Calculations on Cs3Sn2I2Cl5 in I4/mmm with r²SCAN+rVV10 yield a ΔE_f of -1.64 eV per atom.
With r²SCAN+rVV10, we obtain for CsZn2Br5 in P21/m a ΔE_f of -1.26 eV per atom.